DFT results

Compound, Symmetry, Functional, Remark, Result
Li12Bi3Sb, Pm-3m, PBEsol, -, hole mass (harmonic mean over directions) 0.229 m_e; shear modulus (Hill average) 24.50 GPa; Young's modulus (Hill average) 58.20 GPa; highest zone-centre vibration of the computed cell 379.1 cm⁻¹; energy of mixing from Li3Sb and Li3Bi in the Fm-3m structure 1.081 meV/atom; Poisson's ratio (Hill average) 0.188
MgOCl, C2/m, MN15-L, doubtful, hole mass (harmonic mean over directions) 1.582 m_e
InAl3Sb2As2, P3m1, TASK, -, hole mass (harmonic mean over directions) 0.247 m_e
Mg2SeBr2, P-3m1, TM, -, hole mass (harmonic mean over directions) 0.555 m_e
TiSiC2, "P3m1, no. 156", r2SCAN, -, hole mass (harmonic mean over directions) 0.394 m_e
Na4Be4As3P, I4mm, r2SCAN+D3(BJ)-ATM, -, hole mass (harmonic mean over directions) 0.328 m_e; highest zone-centre vibration of the computed cell 566.3 cm⁻¹; energy of mixing from NaBeP and NaBeAs in the P4/nmm structure 1.591 meV/atom
KGeO6I, "P312, no. 149", OFR2, doubtful, hole mass (harmonic mean over directions) 5.289 m_e
Al2BP2As, "I-4m2, no. 119", LDA, -, hole mass (harmonic mean over directions) 0.293 m_e